Simulation summary

* lanthanum pentanickel (LaNi5) in P6/mmm, #191, (20-21)-oriented surface: LDA work function 4.12 eV; vs expt.: LaNi5 (phase not stated): work function = 3.47 eV (1200 to 1450 K, thermionic, at maximum emission current, thermionic emission)